At the r2SCAN+rVV10 level, NbCl5 adsorbed on α-quartz SiO2(0001) with 9.7 geminal silanols per nm² (coverage 0.70 per nm², intact) shows a shortest bond from adsorbate Nb to surface O of 2.32 Å, a shortest hydrogen bond (O-H···Cl, from the surface's H to the acceptor) of 2.19 Å and a largest change in Nb-Cl bond length on adsorption of 0.072 Å.